At the DFT-r2SCAN level, hexagonal GdK3Si2O7 (P6_3/mcm, #193) shows a mean Bader charge on potassium atoms of 0.86 e, a mean Bader charge on gadolinium atoms of 2.22 e, a mean Bader charge on silicon atoms of 3.31 e and a mean Bader charge on oxygen atoms of -1.63 e. At the r2SCAN+U level, PbCrO(BO3) (Pnma) shows a mean Bader charge on lead atoms of 1.37 e, a mean Bader charge on chromium atoms of 1.90 e, a mean Bader charge on boron atoms of 2.40 e and a mean Bader charge on oxygen atoms of -1.42 e. According to DFT-r2SCAN, triclinic Al3AgMg (P-1, #2) has a mean Bader charge on magnesium atoms of 1.55 e, a mean Bader charge on silver atoms of -1.55 e and a mean Bader charge on aluminum atoms of 0.00 e. According to DFT-r2SCAN, monoclinic Au4LaBa3 (Pm, #6) has a mean Bader charge on barium atoms of 1.19 e, a mean Bader charge on lanthanum atoms of 1.47 e and a mean Bader charge on gold atoms of -1.26 e.